DFT results

When a free-standing (001) slab of monoclinic (P21/c) HfO2 with 6 cation layers (2×1 cell, bare, doped with 1 La for Hf and 1 F for O per 53 Å² cell, dopants in the outermost cation layer) is calculated with r²SCAN+rVV10 (remark: not checked against measurements), the solution energy (taking up hexagonal La2O3 and HF and giving off monoclinic HfO2 and H2O) is -3.016 eV per La and the change on doping in the vacuum-level step (face near the dopants minus far face) is -1.04 eV.
We ran r²SCAN+rVV10 on a free-standing (001) slab of antipolar orthorhombic (Pbca) ZrO2 with 6 cation layers (indexed on a 10.1 × 5.3 × 5.1 Å cell, bare, doped with 1 La for Zr and 1 interstitial H per 53 Å² cell, dopants in the second cation layer) (remark: not checked against measurements) and found that its solution energy (taking up hexagonal La2O3 and H2O and giving off monoclinic ZrO2) is -0.645 eV per La and its change on doping in the vacuum-level step (face near the dopants minus far face) is 0.06 eV.
When a t-Hf0.5Zr0.5O2 (101) slab in vacuum (P42/nmc, 6 cation layers) (indexed on a 3.6 × 3.6 × 5.2 Å cell, Hf and Zr in alternate planes, 1×2 cell, bare, doped with 2 La for Hf and 1 O vacancy per 90 Å² cell, dopants in the outermost cation layer at the face with the lower vacuum level before doping) is calculated with LDA on r²SCAN+rVV10 geometries (remark: not checked against measurements), the solution energy (taking up hexagonal La2O3 and giving off monoclinic HfO2) is -1.509 eV per La and the change on doping in the vacuum-level step (face with the higher vacuum level before doping minus face with the lower vacuum level before doping) is 0.65 eV.
We ran r²SCAN on r²SCAN+rVV10 geometries on anatase TiO2 (101) (bulk I41/amd, free-standing slab, 6 cation layers) (2×1 cell, bare, doped with 1 La for Ti and 1 F for O per 39 Å² cell, dopants in the middle layers) (remark: not checked against measurements) and found that its solution energy (taking up hexagonal La2O3 and HF and giving off rutile TiO2 and H2O) is 0.888 eV per La and its magnitude of the change on doping in the vacuum-level step is 0.06 eV.